First-principles data

Compound, Space group, Case, Functional, Remark, Surface energy γ [J/m2]
KCr3Ir2S8, C2/m, (20-1) surface, r2SCAN meta-GGA, may be polar, 0.57
Zn2AlSiPSe4, "C222_1, No. 20", (110) surface plane, r2SCAN meta-GGA, -, 0.61
LiPr2TaO6, "P2_1/c, No. 14", (011) surface plane, r2SCAN meta-GGA, -, 1.02
LiCaYMoO6, "Pc, No. 7", (010) surface plane, r2SCAN meta-GGA, -, 0.85
CeNi3, "Pmma, No. 51", "(001) surface plane, no spin", r²SCAN+rVV10, -, 1.70
CsAlAs4, "Pnma, No. 62", (001) surface plane, r2SCAN meta-GGA, may be polar, 0.52
magnetoplumbite-type SrGa12O19, -, (0001) surface plane, r2SCAN meta-GGA, may be polar, 1.39
Sc5Hf2B13, Pm, (10-1) surface, r2SCAN meta-GGA, -, 2.45
K2Ta2MoTeO12, C2, (10-1) surface, r2SCAN meta-GGA, -, 1.18
LiCuZn4Al2O8, Pm, (100) surface, r2SCAN meta-GGA, -, 1.04
SrSn2Bi, "Cmcm, No. 63", (131) surface plane, r²SCAN+rVV10, -, 0.54
CsTe2O6, "R-3m, No. 166", (0001) surface plane, r2SCAN meta-GGA, -, 0.69
AuHf3N2, "P6_3/mmc, No. 194", (20-21) surface plane, r2SCAN meta-GGA, -, 1.80
CsSc2ThAsTe3, R3m, (0001) surface, r2SCAN meta-GGA, -, 0.37
Tl6WO12, "R-3, No. 148", (01-12) surface plane, r2SCAN meta-GGA, -, 0.69
Ti6Ru6OsAl, R-3m, (0001) surface, r2SCAN meta-GGA, -, 3.15
Pb15Zr16TeO48, "Cm, No. 8", (001) surface plane, r2SCAN meta-GGA, -, 0.73
AgMg8Hg7Te16, "P-4, No. 81", (112) surface plane, r2SCAN meta-GGA, -, 0.27
(SF6)(F2), "R-3, No. 148", (0001) surface plane, r²SCAN+rVV10, -, 0.10
PaO(BO3), "Amm2, No. 38", (010) surface plane, r²SCAN+rVV10, -, 0.76
Rb2ZnSe2, Ibam, (110) surface, r²SCAN+rVV10, -, 0.30
Ca2Fe6O11, R32, (10-11) surface, r²SCAN+U, may be polar, 1.20
ScHf2Ge4VSe12, "C2, No. 5", (110) surface plane, r²SCAN+rVV10, -, 0.34
Na3LuBi2Te6, "C2/m, No. 12", (10-1) surface plane, r²SCAN+rVV10, -, 0.37
scheelite-type PbWO4, -, (101) surface plane, r2SCAN meta-GGA, -, 0.33
Ba3Cu2In2O5Se2, "I4/mmm, No. 139", (105) surface plane, r2SCAN meta-GGA, -, 0.69
Cu4ScSe4, "P-3m1, No. 164", (01-11) surface plane, r2SCAN meta-GGA, -, 0.21
MgAl2Te4, "P6_3mc, No. 186", (11-22) surface plane, r²SCAN+rVV10, -, 0.43
Mg4HgS5, "I4/m, No. 87", (100) surface plane, r²SCAN+rVV10, -, 0.68
Cu2In2O5, Pna21, (201) surface, r²SCAN+U+rVV10, -, 1.56
BeCoAlO4, "P4_122, No. 91", "(001) surface plane, no spin", r2SCAN meta-GGA, may be polar, 2.39
Bi2TiO5, "Cm, No. 8", (510) surface plane, r2SCAN meta-GGA, -, 0.79